DFT results

technetium tetrabromide (space group P2/c) | r2SCAN+rVV10 | calculated minimum vertical gap between the valence and conduction bands 1.37 eV
Li₂SrAsH (space group Cmcm) | HSE06 | calculated minimum vertical gap between the valence and conduction bands 2.16 eV | calculated band gap with SOC 1.77 eV
MgPuN₂ (space group C2/m) | HSE06 | calculated minimum vertical gap between the valence and conduction bands 1.96 eV
RbK₂TiCl₆ (space group P1) | HSE06 | calculated minimum vertical gap between the valence and conduction bands 2.75 eV
RbTlFe2Br8 (space group P-1) | HSE06 | calculated minimum vertical gap between the valence and conduction bands 3.01 eV | calculated band gap with SOC 2.92 eV
Fe₃(BO₃)F₃ (space group P6₃/m) | HSE06 | calculated minimum vertical gap between the valence and conduction bands 3.88 eV
Tl₂HgPaI₆ (space group R3) | r2SCAN+rVV10 | calculated minimum vertical gap between the valence and conduction bands 1.12 eV | calculated band gap with SOC 0.90 eV
sodium orthothiosilicate (space group P4̄2₁c) | HSE06 | calculated minimum vertical gap between the valence and conduction bands 3.92 eV | calculated band gap with SOC 3.91 eV